Computed values

compound & space group & case & theory & remark & result & expt. \\
\hline
lead silicide (PbSi2) & Cm & - & PET-OMat-S (machine-learned potential) & - & V/N 26.3 Å³/atom & - \\
intermetallic Cu3In & P-3m1 & - & GGA-PBEsol & - & E_form 0.24 eV atom⁻¹ & - \\
scandium indium nitride (Sc2InN3) & P-3m1 & +2% uniaxial deformation along [0001] & r²SCAN & - & harmonic mean of the directional hole effective masses 0.423 m_e; E_strain 5.364 meV per atom; stress along the uniaxial loading direction (positive for tension) 7.326 GPa & - \\
intermetallic NiCu & P4/nmm & - & r²SCAN & - & near-Fermi-level density of states (DOS, window half-width ≈ 0.2 eV) 0.795 states/eV per atom; average electron speed at the Fermi level 3.392 10⁵ m/s; spin polarisation near the Fermi level -62.77 %; largest on-site spin moment 0.621 μ_B & - \\
Ca2SbVO6 & I4/m & - & GGA-PBE & - & near-Fermi-level density of states (DOS, window half-width ≈ 0.2 eV) 0.468 states/eV per atom; spin polarisation near the Fermi level 99.91 %; largest on-site spin moment 1.781 μ_B & - \\
CoLa2SiO6 & P4/mmm & with the lattice vectors of La2CoTiO6 & GGA-PBEsol & - & near-Fermi-level density of states (DOS, window half-width ≈ 0.2 eV) 0.310 states/eV per atom; spin polarisation near the Fermi level -63.45 % & - \\
γ-copper monoiodide & F-43m & - & PET-OMat-S (machine-learned potential) & doubtful: it includes the strain energy of another functional's geometry & E_form -0.24 eV atom⁻¹ & formation enthalpy -67.8 kJ/mol (298.15 K) \\
lanthanum lead hafnium oxide (La2PbHfO6) & R-3 & (0001) biaxial strain, ε = -1.5% & GGA-PBE & - & a-axis lattice constant 6.113 Å; lattice parameter c 15.06 Å; D_calc 7.764 g/cc; avg. NN distance rNN 2.184 Å; shortest O–X distance (X in the first shell) 2.093 Å; longest O bond length in the first coordination shell 2.093 Å & - \\